Ba₂Sb (#139) by r²SCAN → E_form -1.09 eV/atom
Sn₂PdNiCu₂Ag₂ (#6), periodic 2/2 multilayer by PET-OMat-S (machine-learned potential) → E_form -0.06 eV/atom